Relaxed structures from a DFT study of an Al vacancy near the interface of pseudomorphic Al0.5Ga0.5N on GaN(0001)

They can include metastable forms and reference structures, such as a clean host or a free molecule. Learned potentials proposed many of the starting structures, and made any amorphous part.

A periodic cell (Al39Ga120N160, charge +3), relaxed in r2SCAN:
319
Lattice="12.7344 0 0 0 11.0283 0 0 0 25.6158" pbc="T T T"
N 6.372 1.85 0.729
N 0.015 1.85 0.711
N 3.188 1.85 0.65
N 9.556 1.85 0.686
N 1.598 4.609 0.679
N 4.779 4.609 0.726
N 7.962 4.607 0.688
N 11.15 4.611 0.733
N 0.003 7.37 0.687
N 3.188 7.371 0.733
N 6.37 7.365 0.686
N 9.557 7.367 0.73
N 1.599 10.136 0.708
N 4.778 10.125 0.679
N 7.966 10.123 0.728
N 11.146 10.122 0.683
Ga 3.182 3.684 1.35
Ga 1.606 0.94 1.362
Ga 4.771 0.931 1.351
Ga 7.973 0.932 1.369
Ga 11.146 0.929 1.351
Ga 0.011 3.692 1.361
Ga 6.378 3.695 1.367
Ga 9.55 3.686 1.358
Ga 1.59 6.445 1.357
Ga 7.959 6.444 1.355
Ga 4.785 6.451 1.367
Ga 11.152 6.452 1.369
Ga 0.001 9.206 1.352
Ga 3.19 9.212 1.364
Ga 6.368 9.2 1.355
Ga 9.562 9.205 1.367
N 1.599 0.93 3.303
N 4.773 0.927 3.297
N 7.963 0.929 3.31
N 11.147 0.927 3.299
N 0.006 3.683 3.305
N 3.184 3.68 3.296
N 6.37 3.685 3.308
N 9.553 3.683 3.304
N 1.593 6.439 3.303
N 4.778 6.442 3.309
N 7.96 6.441 3.302
N 11.148 6.443 3.311
N 0.005 9.2 3.299
N 3.186 9.202 3.306
N 6.366 9.199 3.301
N 9.557 9.2 3.31
Ga 0.004 1.845 3.945
Ga 6.368 1.845 3.943
Ga 9.557 1.846 3.947
Ga 1.595 4.601 3.947
Ga 4.775 4.601 3.943
Ga 7.963 4.604 3.946
Ga 11.146 4.602 3.944
Ga 0.004 7.363 3.948
Ga 3.185 7.361 3.943
Ga 6.37 7.36 3.946
Ga 9.553 7.359 3.944
Ga 1.594 10.119 3.947
Ga 4.777 10.118 3.948
Ga 7.961 10.116 3.943
Ga 11.148 10.119 3.947
Ga 3.187 1.846 3.95
N 0.003 1.839 5.899
N 3.183 1.84 5.902
N 6.365 1.839 5.896
N 9.554 1.839 5.899
N 1.593 4.596 5.9
N 4.773 4.596 5.896
N 7.959 4.597 5.896
N 11.145 4.596 5.897
N 0.002 7.357 5.899
N 3.183 7.357 5.896
N 6.367 7.354 5.896
N 9.551 7.354 5.896
N 1.592 10.114 5.9
N 4.774 10.113 5.9
N 7.959 10.111 5.895
N 11.146 10.113 5.901
Ga 1.592 0.921 6.538
Ga 4.775 0.922 6.534
Ga 7.959 0.92 6.527
Ga 11.145 0.922 6.534
Ga 0 3.676 6.534
Ga 3.184 3.676 6.535
Ga 6.367 3.678 6.527
Ga 9.551 3.679 6.528
Ga 1.593 6.435 6.528
Ga 4.775 6.435 6.527
Ga 7.959 6.435 6.529
Ga 11.142 6.435 6.528
Ga 0.002 9.193 6.534
Ga 3.182 9.192 6.534
Ga 6.368 9.191 6.527
Ga 9.55 9.191 6.527
N 1.589 0.915 8.504
N 4.77 0.918 8.495
N 7.956 0.915 8.485
N 11.145 0.918 8.496
N 3.182 3.668 8.496
N 6.365 3.673 8.485
N 9.547 3.674 8.485
N 12.732 3.668 8.499
N 1.59 6.428 8.486
N 4.773 6.429 8.486
N 7.956 6.43 8.485
N 11.14 6.429 8.488
N 0.002 9.188 8.496
N 3.178 9.187 8.498
N 6.365 9.185 8.483
N 9.548 9.186 8.486
Ga 0 1.832 9.129
Ga 3.181 1.833 9.127
Ga 6.367 1.836 9.111
Ga 9.546 1.837 9.107
Ga 1.591 4.593 9.112
Ga 4.775 4.591 9.113
Ga 7.956 4.593 9.111
Ga 11.136 4.591 9.112
Ga -0.001 7.345 9.11
Ga 3.182 7.343 9.113
Ga 6.366 7.347 9.111
Ga 9.546 7.347 9.112
Ga 1.589 10.107 9.127
Ga 4.778 10.104 9.109
Ga 7.955 10.104 9.111
Ga 11.138 10.104 9.108
N 0.001 1.825 11.119
N 3.175 1.826 11.111
N 6.364 1.832 11.074
N 9.546 1.833 11.069
N 1.591 4.59 11.076
N 4.771 4.583 11.077
N 7.954 4.587 11.074
N 11.133 4.585 11.079
N -0.001 7.338 11.074
N 3.179 7.334 11.081
N 6.364 7.341 11.073
N 9.541 7.341 11.077
N 1.586 10.105 11.116
N 4.779 10.097 11.069
N 7.951 10.099 11.074
N 11.136 10.099 11.072
Ga 1.592 0.91 11.724
Ga 4.787 0.901 11.695
Ga 7.954 0.909 11.69
Ga 11.12 0.903 11.69
Ga 3.181 3.679 11.7
Ga 6.364 3.668 11.699
Ga 9.539 3.667 11.702
Ga 12.73 3.685 11.687
Ga 1.587 6.422 11.708
Ga 4.778 6.419 11.698
Ga 7.951 6.421 11.706
Ga 11.133 6.425 11.691
Ga 3.197 9.17 11.681
Ga 6.367 9.174 11.704
Ga 9.54 9.179 11.691
Ga 12.714 9.169 11.69
N 7.984 0.919 13.65
N 3.228 9.174 13.645
N 4.763 0.878 13.664
N 11.087 0.883 13.672
N 9.509 3.645 13.681
N 0.023 3.706 13.66
N 3.152 3.658 13.679
N 6.387 3.683 13.664
N 1.557 6.396 13.694
N 4.806 6.426 13.668
N 7.921 6.4 13.681
N 11.159 6.44 13.655
N 12.681 9.141 13.673
N 6.335 9.15 13.677
N 9.572 9.195 13.654
N 1.619 0.92 13.833
Al 9.526 1.828 14.245
Al 3.265 1.859 14.211
Ga 12.648 1.873 14.2
Al 12.72 7.32 14.245
Ga 1.59 9.994 14.194
Al 4.786 10.091 14.247
Al 11.124 10.09 14.241
Ga 6.377 1.825 14.267
Al 1.597 4.581 14.263
Ga 4.775 4.58 14.283
Al 7.947 4.584 14.253
Ga 11.117 4.596 14.257
Ga 3.192 7.32 14.262
Al 6.365 7.335 14.256
Ga 9.536 7.343 14.258
Ga 7.95 10.095 14.26
Al 1.595 0.898 16.105
N 3.191 1.801 16.132
N 9.515 1.806 16.149
N 4.738 10.062 16.137
N 6.401 1.844 16.218
N 0.012 1.852 16.225
N 1.569 4.543 16.189
N 7.912 4.561 16.158
N 11.163 4.601 16.228
N 3.21 7.345 16.235
N 6.321 7.303 16.16
N 12.697 7.314 16.154
N 9.57 7.359 16.227
N 1.617 10.083 16.217
N 7.98 10.109 16.227
N 11.106 10.079 16.151
N 4.766 4.566 16.281
Ga 4.789 0.877 16.848
Al 7.953 0.904 16.782
Ga 11.118 0.899 16.758
Ga 3.156 3.587 16.82
Al 6.364 3.649 16.792
Ga 9.527 3.66 16.776
Al 12.724 3.676 16.768
Ga 1.584 6.417 16.776
Al 4.772 6.402 16.791
Ga 7.943 6.413 16.789
Al 11.128 6.427 16.771
Al 3.204 9.173 16.759
Ga 6.353 9.163 16.789
Al 9.54 9.179 16.781
Ga 12.711 9.168 16.754
N 4.886 0.799 18.717
N 8.02 0.923 18.678
N 11.113 0.899 18.737
N 0.007 3.729 18.68
N 6.398 3.676 18.698
N 4.801 6.397 18.699
N 11.159 6.463 18.675
N 3.241 9.178 18.669
N 9.593 9.212 18.682
N 12.697 9.169 18.735
N 9.512 3.65 18.75
N 1.555 6.419 18.754
N 7.93 6.394 18.757
N 6.347 9.116 18.756
N 3.084 3.543 18.931
Ga 6.354 1.8 19.288
Al 9.503 1.838 19.318
Al 7.949 4.583 19.327
Ga 11.077 4.65 19.331
Ga 3.221 7.301 19.335
Al 6.374 7.322 19.322
Al 12.697 7.325 19.319
Ga 9.534 7.367 19.325
Al 4.811 10.116 19.297
Ga 7.954 10.105 19.308
Al 11.123 10.105 19.328
Ga 12.448 2.032 19.413
Ga 4.84 4.571 19.384
Al 1.497 4.654 19.372
Ga 1.625 9.763 19.395
N 2.712 2.316 19.545
N 2.841 2.18 20.807
N 9.528 1.838 21.208
N 7.927 4.58 21.22
N 1.514 4.655 21.238
N 6.341 7.333 21.216
N 12.689 7.372 21.206
N 4.75 10.087 21.208
N 11.104 10.111 21.211
N 1.637 10.165 21.24
N 6.429 1.879 21.278
N 12.723 1.895 21.273
N 11.164 4.641 21.284
N 4.836 4.655 21.316
N 3.217 7.398 21.289
N 9.579 7.385 21.284
N 7.994 10.142 21.28
Al 1.53 0.943 21.783
Ga 5.049 0.777 21.922
Al 8.006 0.93 21.865
Ga 11.094 0.912 21.895
Al 6.392 3.698 21.89
Ga 9.538 3.69 21.879
Al 12.718 3.743 21.902
Ga 3.177 3.859 21.878
Ga 7.96 6.43 21.874
Ga 1.565 6.501 21.892
Al 4.798 6.479 21.888
Al 11.135 6.463 21.875
Al 3.217 9.21 21.885
Ga 6.404 9.158 21.869
Al 9.549 9.2 21.867
Ga 12.685 9.203 21.886
N 1.656 0.979 23.655
N 4.747 0.918 23.786
N 11.119 0.917 23.823
N 8.005 0.957 23.752
N 0.036 3.719 23.764
N 3.151 3.677 23.787
N 6.411 3.715 23.767
N 9.523 3.673 23.823
N 1.559 6.441 23.826
N 7.93 6.429 23.822
N 4.813 6.478 23.766
N 11.186 6.477 23.757
N 3.221 9.233 23.752
N 6.338 9.187 23.815
N 9.595 9.23 23.753
N 12.712 9.2 23.813
Ga 0.016 1.865 24.393
Al 3.185 1.863 24.382
Ga 6.404 1.875 24.421
Al 9.554 1.858 24.42
Al 1.585 4.62 24.415
Ga 4.796 4.622 24.412
Al 7.966 4.615 24.419
Ga 11.143 4.624 24.417
Ga 3.192 7.373 24.418
Al 6.374 7.365 24.419
Ga 9.559 7.374 24.408
Al 12.732 7.372 24.422
Ga 1.607 10.144 24.389
Al 4.777 10.104 24.42
Ga 7.975 10.127 24.408
Al 11.139 10.123 24.419

A periodic cell (Al39Ga120N160, charge +3), relaxed in r2SCAN:
319
Lattice="12.7344 0 0 0 11.0283 0 0 0 25.6158" pbc="T T T"
N 0.023 1.841 0.706
N 3.192 1.843 0.661
N 6.378 1.845 0.721
N 9.565 1.844 0.685
N 1.608 4.598 0.67
N 4.785 4.602 0.721
N 7.972 4.602 0.687
N 11.161 4.602 0.73
N 0.013 7.359 0.682
N 3.195 7.363 0.729
N 6.376 7.36 0.685
N 9.566 7.36 0.73
N 1.605 10.128 0.705
N 4.784 10.123 0.671
N 7.973 10.117 0.73
N 11.154 10.115 0.683
Ga 4.78 0.925 1.347
Ga 11.154 0.923 1.347
Ga 3.191 3.677 1.347
Ga 1.599 6.434 1.349
Ga 0.01 9.196 1.346
Ga 6.37 9.197 1.348
Ga 1.613 0.931 1.361
Ga 7.976 0.929 1.361
Ga 0.023 3.683 1.354
Ga 6.384 3.687 1.358
Ga 9.559 3.68 1.354
Ga 4.792 6.444 1.361
Ga 7.965 6.439 1.352
Ga 11.161 6.444 1.364
Ga 3.2 9.207 1.354
Ga 9.568 9.2 1.365
N 1.602 0.925 3.305
N 4.778 0.923 3.298
N 7.967 0.926 3.308
N 11.152 0.923 3.298
N 0.011 3.678 3.302
N 3.188 3.677 3.298
N 6.375 3.681 3.305
N 9.557 3.679 3.303
N 1.597 6.434 3.3
N 4.783 6.438 3.307
N 7.964 6.438 3.302
N 11.153 6.438 3.31
N 0.008 9.195 3.298
N 3.19 9.198 3.302
N 6.369 9.196 3.3
N 9.561 9.197 3.31
Ga 0.008 1.841 3.942
Ga 3.191 1.842 3.947
Ga 6.372 1.842 3.939
Ga 9.56 1.842 3.943
Ga 1.6 4.597 3.944
Ga 4.78 4.598 3.94
Ga 7.966 4.6 3.942
Ga 11.151 4.598 3.939
Ga 0.009 7.358 3.943
Ga 3.189 7.357 3.937
Ga 6.374 7.357 3.942
Ga 9.557 7.356 3.941
Ga 1.598 10.114 3.942
Ga 4.781 10.115 3.944
Ga 7.964 10.113 3.938
Ga 11.152 10.114 3.944
N 0.003 1.838 5.9
N 3.184 1.839 5.903
N 6.366 1.838 5.897
N 9.554 1.838 5.899
N 1.594 4.594 5.901
N 4.775 4.596 5.897
N 7.96 4.596 5.896
N 11.147 4.595 5.897
N 0.003 7.356 5.899
N 3.185 7.356 5.896
N 6.368 7.354 5.897
N 9.552 7.353 5.897
N 1.593 10.112 5.901
N 4.775 10.112 5.901
N 7.959 10.11 5.894
N 11.146 10.111 5.902
Ga 1.592 0.919 6.535
Ga 4.775 0.921 6.532
Ga 7.959 0.919 6.524
Ga 11.145 0.921 6.531
Ga 0.001 3.675 6.531
Ga 3.186 3.676 6.532
Ga 6.368 3.677 6.525
Ga 9.551 3.678 6.525
Ga 1.594 6.435 6.525
Ga 4.776 6.435 6.525
Ga 7.959 6.434 6.526
Ga 11.143 6.434 6.525
Ga 0.003 9.192 6.531
Ga 3.183 9.191 6.532
Ga 6.368 9.191 6.525
Ga 9.55 9.191 6.525
N 1.587 0.916 8.507
N 4.767 0.919 8.498
N 7.953 0.916 8.488
N 11.141 0.919 8.498
N 3.181 3.67 8.498
N 6.364 3.675 8.488
N 9.545 3.675 8.486
N 12.73 3.67 8.499
N 1.589 6.431 8.486
N 4.771 6.432 8.489
N 7.953 6.432 8.488
N 11.138 6.431 8.489
N -0.001 9.189 8.498
N 3.176 9.189 8.5
N 6.363 9.188 8.486
N 9.544 9.188 8.489
Ga 3.178 1.835 9.125
Ga 6.364 1.839 9.111
Ga 9.542 1.839 9.107
Ga 12.73 1.834 9.126
Ga 1.589 4.595 9.108
Ga 4.775 4.594 9.111
Ga 7.954 4.595 9.112
Ga 11.133 4.593 9.11
Ga 3.179 7.346 9.114
Ga 9.543 7.349 9.111
Ga 12.731 7.345 9.108
Ga 6.364 7.351 9.112
Ga 1.587 10.107 9.126
Ga 4.775 10.106 9.109
Ga 7.951 10.107 9.113
Ga 11.135 10.105 9.107
N 3.168 1.83 11.116
N 6.356 1.837 11.079
N 9.536 1.836 11.073
N 12.726 1.829 11.12
N 1.586 4.595 11.074
N 4.77 4.59 11.08
N 7.95 4.592 11.079
N 11.127 4.589 11.08
N 3.175 7.341 11.086
N 9.537 7.346 11.079
N 12.729 7.34 11.075
N 6.36 7.351 11.079
N 1.581 10.106 11.122
N 4.772 10.104 11.075
N 7.943 10.105 11.083
N 11.129 10.102 11.074
Ga 1.581 0.913 11.718
Ga 4.78 0.906 11.695
Ga 7.944 0.915 11.696
Ga 11.11 0.906 11.689
Ga 3.177 3.687 11.694
Ga 6.361 3.672 11.702
Ga 9.535 3.671 11.704
Ga 12.726 3.691 11.684
Ga 1.583 6.427 11.709
Ga 4.774 6.427 11.7
Ga 7.946 6.428 11.707
Ga 11.128 6.429 11.691
Ga 3.193 9.176 11.688
Ga 6.357 9.183 11.712
Ga 9.533 9.183 11.692
Ga 12.707 9.171 11.689
N 4.748 0.891 13.673
N 7.964 0.93 13.665
N 11.067 0.886 13.674
N 0.02 3.713 13.659
N 3.15 3.67 13.673
N 6.385 3.686 13.674
N 9.505 3.651 13.685
N 1.554 6.401 13.696
N 4.803 6.439 13.671
N 7.912 6.412 13.686
N 11.154 6.444 13.658
N 12.67 9.141 13.675
N 3.225 9.186 13.663
N 6.317 9.169 13.697
N 9.559 9.201 13.658
N 1.6 0.924 13.836
Al 3.242 1.872 14.19
Ga 12.625 1.88 14.191
Ga 1.576 9.994 14.193
Al 11.113 10.092 14.243
Ga 6.357 1.834 14.278
Al 9.511 1.835 14.252
Al 1.596 4.586 14.264
Ga 4.773 4.593 14.279
Al 7.946 4.595 14.254
Ga 11.115 4.6 14.259
Ga 3.185 7.327 14.268
Ga 9.532 7.348 14.26
Al 12.716 7.32 14.25
Al 6.358 7.35 14.262
Al 4.772 10.114 14.268
Ga 7.942 10.103 14.266
Al 1.561 0.902 16.075
N 3.15 1.821 16.108
N 9.486 1.812 16.16
N 12.718 1.85 16.212
N 1.579 4.536 16.191
N 7.916 4.578 16.157
N 11.167 4.599 16.231
N 6.314 7.337 16.17
N 12.7 7.307 16.159
N 3.205 7.363 16.242
N 9.57 7.365 16.23
N 1.598 10.09 16.215
N 4.715 10.126 16.195
N 7.967 10.123 16.237
N 11.094 10.077 16.152
N 6.351 1.849 16.265
N 4.778 4.589 16.267
Al 7.926 0.914 16.792
Ga 11.096 0.897 16.758
Ga 4.703 0.953 16.83
Ga 3.182 3.601 16.829
Al 6.371 3.681 16.797
Ga 9.528 3.67 16.785
Al 12.73 3.667 16.767
Ga 1.588 6.403 16.791
Al 4.771 6.422 16.793
Ga 7.94 6.433 16.793
Al 11.129 6.424 16.776
Al 3.176 9.186 16.772
Ga 6.338 9.194 16.8
Al 9.528 9.184 16.786
Ga 12.698 9.16 16.759
N 7.934 0.943 18.692
N 11.072 0.881 18.734
N 0.044 3.678 18.672
N 6.442 3.721 18.689
N 4.809 6.421 18.693
N 11.165 6.446 18.676
N 12.68 9.13 18.735
N 3.207 9.205 18.677
N 9.566 9.219 18.684
N 9.521 3.656 18.755
N 1.588 6.33 18.763
N 7.917 6.442 18.758
N 6.271 9.23 18.766
N 4.562 1.115 18.883
N 3.254 3.402 18.88
Al 9.474 1.84 19.328
Al 7.973 4.626 19.336
Ga 11.112 4.63 19.335
Ga 3.214 7.286 19.343
Al 12.723 7.266 19.326
Al 6.351 7.375 19.332
Ga 9.544 7.37 19.334
Ga 7.94 10.119 19.34
Al 11.111 10.085 19.334
N 3.29 1.898 19.398
Ga 6.368 1.914 19.367
Ga 12.421 1.999 19.415
Al 1.611 4.497 19.363
Ga 4.853 4.572 19.366
Ga 1.582 9.752 19.419
Al 4.706 10.158 19.366
N 3.241 1.872 20.95
N 9.537 1.822 21.21
N 1.581 4.567 21.223
N 7.951 4.593 21.221
N 12.718 7.332 21.207
N 6.343 7.354 21.216
N 4.741 10.113 21.226
N 11.116 10.089 21.212
N 0.047 1.861 21.251
N 6.438 1.886 21.301
N 4.851 4.639 21.3
N 11.197 4.615 21.28
N 3.227 7.382 21.285
N 9.598 7.378 21.286
N 1.635 10.135 21.254
N 7.998 10.139 21.29
Al 1.634 0.942 21.759
Ga 4.827 0.937 21.834
Ga 3.228 3.712 21.834
Al 7.987 0.928 21.882
Ga 11.12 0.892 21.893
Al 0.025 3.709 21.89
Al 6.413 3.705 21.894
Ga 9.556 3.68 21.88
Ga 1.598 6.434 21.878
Ga 7.963 6.444 21.877
Al 11.154 6.442 21.876
Al 4.807 6.459 21.883
Al 3.225 9.194 21.891
Ga 6.375 9.197 21.877
Al 9.554 9.193 21.875
Ga 12.7 9.174 21.891
N 1.673 0.965 23.653
N 4.749 0.921 23.775
N 8.015 0.95 23.761
N 11.133 0.907 23.817
N 0.053 3.702 23.753
N 3.172 3.652 23.774
N 6.426 3.712 23.768
N 9.536 3.665 23.821
N 1.574 6.418 23.815
N 7.939 6.427 23.822
N 4.824 6.468 23.761
N 11.196 6.462 23.756
N 3.231 9.221 23.755
N 6.344 9.185 23.818
N 9.602 9.221 23.756
N 12.719 9.181 23.816
Ga 0.038 1.846 24.383
Al 3.202 1.848 24.392
Al 9.564 1.848 24.418
Ga 6.392 1.856 24.4
Al 1.61 4.596 24.4
Ga 4.802 4.609 24.4
Al 7.976 4.609 24.418
Ga 11.162 4.608 24.41
Al 0.013 7.353 24.415
Ga 3.203 7.361 24.411
Al 6.379 7.363 24.415
Ga 9.57 7.365 24.408
Ga 1.617 10.136 24.383
Al 4.787 10.123 24.4
Ga 7.979 10.121 24.409
Al 11.15 10.112 24.418

A periodic cell (Al39Ga120N160, charge +2, net moment 1 μB), relaxed in r2SCAN:
319
Lattice="12.7344 0 0 0 11.0283 0 0 0 25.6158" pbc="T T T"
N 0.005 1.854 0.718
N 3.178 1.856 0.659
N 6.359 1.852 0.703
N 9.547 1.854 0.683
N 1.589 4.615 0.686
N 4.773 4.614 0.726
N 7.955 4.611 0.685
N 11.142 4.615 0.736
N 3.183 7.377 0.731
N 6.363 7.372 0.681
N 9.551 7.371 0.729
N 12.731 7.373 0.688
N 1.591 10.137 0.711
N 4.77 10.138 0.653
N 7.959 10.127 0.722
N 11.139 10.125 0.684
Ga 4.766 0.935 1.337
Ga 7.957 0.939 1.349
Ga 11.136 0.933 1.345
Ga 3.177 3.689 1.343
Ga 6.37 3.691 1.349
Ga 7.95 6.448 1.345
Ga 3.19 9.22 1.347
Ga 6.355 9.21 1.334
Ga 12.73 9.209 1.347
Ga 1.599 0.943 1.357
Ga 0.004 3.696 1.359
Ga 9.541 3.689 1.35
Ga 1.585 6.451 1.352
Ga 4.78 6.456 1.357
Ga 11.145 6.456 1.364
Ga 9.552 9.21 1.359
N 1.594 0.932 3.304
N 4.77 0.929 3.291
N 7.957 0.932 3.299
N 11.142 0.929 3.298
N 0.001 3.686 3.307
N 3.18 3.683 3.296
N 6.366 3.685 3.3
N 9.548 3.685 3.301
N 1.589 6.442 3.303
N 4.775 6.444 3.305
N 7.955 6.443 3.298
N 11.144 6.445 3.311
N 0 9.202 3.299
N 3.184 9.206 3.298
N 6.36 9.202 3.29
N 9.552 9.203 3.307
Ga -0.001 1.847 3.94
Ga 3.184 1.848 3.942
Ga 6.364 1.847 3.934
Ga 9.55 1.847 3.938
Ga 1.592 4.604 3.942
Ga 4.773 4.603 3.934
Ga 7.957 4.605 3.937
Ga 11.141 4.604 3.939
Ga 0 7.364 3.943
Ga 3.183 7.365 3.935
Ga 6.366 7.364 3.936
Ga 9.548 7.361 3.938
Ga 1.592 10.12 3.939
Ga 4.774 10.121 3.939
Ga 7.955 10.119 3.931
Ga 11.143 10.12 3.942
N 0.002 1.839 5.897
N 3.183 1.839 5.898
N 6.364 1.839 5.891
N 9.552 1.839 5.895
N 1.592 4.596 5.898
N 4.773 4.596 5.891
N 7.958 4.597 5.891
N 11.144 4.596 5.896
N 0.001 7.357 5.898
N 3.183 7.357 5.892
N 6.367 7.355 5.891
N 9.55 7.354 5.893
N 1.592 10.113 5.897
N 4.774 10.113 5.896
N 7.957 10.111 5.888
N 11.145 10.112 5.898
Ga 1.592 0.92 6.532
Ga 4.774 0.921 6.529
Ga 7.957 0.919 6.521
Ga 11.144 0.922 6.529
Ga 0 3.676 6.53
Ga 3.184 3.676 6.529
Ga 6.366 3.677 6.522
Ga 9.55 3.678 6.523
Ga 1.593 6.435 6.524
Ga 4.775 6.435 6.521
Ga 7.958 6.435 6.523
Ga 11.142 6.435 6.525
Ga 0.002 9.193 6.53
Ga 3.182 9.192 6.53
Ga 6.367 9.191 6.522
Ga 9.549 9.191 6.522
N 1.592 0.913 8.5
N 4.773 0.915 8.491
N 7.959 0.913 8.482
N 11.147 0.916 8.492
N 0 3.666 8.496
N 3.184 3.666 8.492
N 6.368 3.671 8.482
N 9.55 3.672 8.482
N 1.593 6.426 8.483
N 4.775 6.426 8.482
N 7.959 6.427 8.481
N 11.143 6.427 8.486
N 0.004 9.185 8.494
N 3.18 9.184 8.495
N 6.368 9.183 8.48
N 9.55 9.184 8.483
Ga 0.003 1.83 9.127
Ga 3.184 1.83 9.124
Ga 6.369 1.834 9.11
Ga 9.549 1.834 9.106
Ga 1.595 4.59 9.111
Ga 4.778 4.588 9.111
Ga 7.959 4.59 9.11
Ga 11.139 4.588 9.112
Ga 0.002 7.342 9.109
Ga 3.184 7.34 9.113
Ga 6.368 7.345 9.109
Ga 9.548 7.345 9.111
Ga 1.592 10.105 9.126
Ga 4.781 10.101 9.107
Ga 7.958 10.102 9.109
Ga 11.141 10.102 9.107
N 0.008 1.821 11.115
N 3.182 1.821 11.105
N 6.37 1.827 11.072
N 9.553 1.828 11.067
N 1.597 4.584 11.074
N 4.776 4.579 11.074
N 7.96 4.582 11.072
N 11.139 4.58 11.078
N 0.005 7.334 11.073
N 3.184 7.329 11.079
N 6.369 7.336 11.071
N 9.547 7.337 11.075
N 1.591 10.101 11.112
N 4.784 10.093 11.067
N 7.957 10.094 11.072
N 11.142 10.095 11.07
Ga 1.599 0.906 11.729
Ga 4.792 0.897 11.697
Ga 7.961 0.904 11.692
Ga 11.129 0.899 11.693
Ga 0.003 3.68 11.692
Ga 3.187 3.672 11.704
Ga 6.369 3.664 11.701
Ga 9.545 3.662 11.705
Ga 1.593 6.416 11.713
Ga 4.783 6.413 11.701
Ga 7.957 6.417 11.707
Ga 11.139 6.421 11.694
Ga 3.202 9.165 11.683
Ga 6.372 9.169 11.705
Ga 9.547 9.175 11.694
Ga 12.721 9.165 11.693
N 7.996 0.913 13.648
N 3.234 9.167 13.645
N 4.771 0.872 13.664
N 11.099 0.877 13.672
N 3.161 3.648 13.678
N 9.519 3.639 13.68
N 0.034 3.699 13.661
N 6.395 3.678 13.663
N 1.565 6.387 13.695
N 4.813 6.417 13.667
N 7.93 6.395 13.68
N 11.169 6.434 13.655
N 6.343 9.143 13.675
N 12.691 9.134 13.674
N 9.582 9.19 13.654
N 1.63 0.914 13.817
Al 3.272 1.851 14.222
Ga 12.664 1.864 14.21
Ga 1.599 9.993 14.201
Al 11.134 10.084 14.248
Ga 6.388 1.82 14.271
Al 9.538 1.821 14.25
Al 1.61 4.571 14.276
Ga 4.78 4.57 14.295
Al 7.957 4.578 14.257
Ga 11.128 4.589 14.264
Ga 3.199 7.312 14.271
Al 6.371 7.327 14.261
Ga 9.545 7.336 14.264
Al 12.73 7.313 14.253
Al 4.793 10.083 14.251
Ga 7.958 10.088 14.265
Al 1.608 0.89 16.139
N 3.203 1.79 16.139
N 4.746 10.05 16.134
N 0.027 1.845 16.227
N 6.417 1.838 16.215
N 9.532 1.799 16.151
N 1.586 4.529 16.197
N 7.925 4.555 16.157
N 11.175 4.595 16.23
N 3.218 7.334 16.238
N 6.328 7.292 16.161
N 12.708 7.304 16.158
N 9.58 7.353 16.229
N 1.625 10.075 16.217
N 7.989 10.102 16.227
N 11.118 10.073 16.154
N 4.774 4.553 16.284
Al 7.968 0.898 16.789
Ga 11.134 0.894 16.777
Al 6.376 3.643 16.8
Al 0.003 3.672 16.783
Ga 9.538 3.653 16.788
Ga 1.595 6.401 16.795
Al 4.78 6.389 16.804
Ga 7.951 6.406 16.798
Al 11.139 6.42 16.782
Al 3.214 9.163 16.766
Ga 6.36 9.153 16.798
Al 9.55 9.174 16.789
Ga 12.721 9.157 16.767
Ga 4.809 0.866 16.856
Ga 3.17 3.567 16.872
N 4.94 0.773 18.711
N 8.052 0.918 18.677
N 11.154 0.9 18.75
N 0.015 3.726 18.684
N 6.415 3.674 18.695
N 4.805 6.377 18.706
N 11.168 6.457 18.681
N 3.245 9.17 18.669
N 9.606 9.209 18.684
N 12.71 9.16 18.742
N 9.524 3.646 18.756
N 1.562 6.397 18.765
N 7.939 6.39 18.76
N 6.358 9.098 18.755
N 3.091 3.518 18.97
Ga 6.384 1.8 19.297
Al 9.532 1.834 19.331
Al 7.956 4.578 19.333
Ga 11.095 4.638 19.34
Ga 3.225 7.288 19.343
Al 6.374 7.308 19.334
Al 12.71 7.312 19.33
Ga 9.543 7.363 19.331
Al 4.821 10.102 19.307
Ga 7.961 10.101 19.314
Al 11.138 10.103 19.336
Ga 12.532 2.018 19.427
Ga 4.826 4.528 19.391
Al 1.532 4.612 19.389
Ga 1.637 9.768 19.413
N 2.711 2.237 19.598
N 3.039 2.035 20.979
N 9.519 1.834 21.218
N 7.927 4.589 21.223
N 6.333 7.345 21.224
N 12.691 7.369 21.215
N 4.734 10.107 21.202
N 11.104 10.11 21.217
N 0.001 1.896 21.295
N 6.412 1.888 21.27
N 1.52 4.637 21.255
N 4.822 4.649 21.324
N 11.165 4.639 21.292
N 3.212 7.397 21.293
N 9.579 7.388 21.289
N 7.989 10.143 21.278
N 1.63 10.173 21.253
Ga 4.788 0.95 21.738
Al 1.575 0.977 21.803
Al 7.959 0.934 21.858
Ga 11.097 0.916 21.895
Al 6.384 3.696 21.879
Ga 9.533 3.688 21.878
Al 12.722 3.739 21.91
Ga 3.169 3.798 21.888
Ga 7.95 6.441 21.873
Ga 1.57 6.484 21.893
Al 4.793 6.471 21.885
Al 11.135 6.463 21.878
Al 3.219 9.217 21.878
Ga 6.367 9.202 21.859
Al 9.541 9.206 21.866
Ga 12.691 9.207 21.888
N 4.709 0.942 23.723
N 1.639 0.979 23.686
N 7.992 0.961 23.748
N 3.211 9.238 23.749
N 11.108 0.92 23.827
N 0.029 3.723 23.776
N 3.142 3.688 23.812
N 6.404 3.721 23.762
N 9.515 3.677 23.825
N 1.553 6.445 23.832
N 7.923 6.435 23.824
N 4.806 6.483 23.767
N 11.179 6.479 23.762
N 6.328 9.198 23.81
N 9.587 9.233 23.754
N 12.703 9.201 23.819
Ga 0.007 1.864 24.395
Al 3.18 1.867 24.384
Ga 6.359 1.861 24.369
Al 9.538 1.858 24.411
Al 1.581 4.624 24.418
Ga 4.788 4.626 24.403
Al 7.954 4.616 24.411
Ga 11.136 4.625 24.414
Ga 3.188 7.382 24.41
Al 6.363 7.378 24.407
Ga 9.551 7.378 24.403
Al 12.727 7.375 24.419
Ga 1.6 10.149 24.387
Al 4.768 10.147 24.371
Ga 7.961 10.134 24.394
Al 11.132 10.127 24.415
